At the PBEsol on HSE06 geometries level, a complex of Mg substituting for Ga and P substituting for N in wurtzite GaN (charge 0, spin 1/2, about C3v symmetry, nucleus: Ga with 3 N at 1.92 to 1.95 Å and 1 P at 2.23 Å, 2.23 Å from the atom with the most spin, mean of 3 alike) (remark: the isotropic part lacks core polarization) shows a ⁶⁹Ga isotropic hyperfine coupling of -28.8 MHz and an axial hyperfine coupling constant b of ⁶⁹Ga (with A∥ = a + 2b) of 2.94 MHz. At the HSE06 level, S substituting for O in beta-Ga2O3 in C2/m, monoclinic (charge +3, spin 1/2, on the O site with 3 Ga at a mean 1.91 Å, about C1 symmetry, nucleus: Ga with 3 O at 1.78 to 1.81 Å and 1 S at 2.36 Å, 2.36 Å from the atom with the most spin) (remark: this charge is never the stable one; the isotropic part lacks core polarization) shows a ⁶⁹Ga isotropic hyperfine coupling of -26.1 MHz and an axial hyperfine coupling constant b of ⁶⁹Ga (with A∥ = a + 2b) of -0.75 MHz.